First-principles data

| Compound | Symmetry | Functional | Mean interatomic distance between gallium and its 11 nearest neighbouring atoms [angstrom] |
|---|---|---|---|
| Sc8In2AlGa intermetallic | Imm2 | r2SCAN | 3.106 |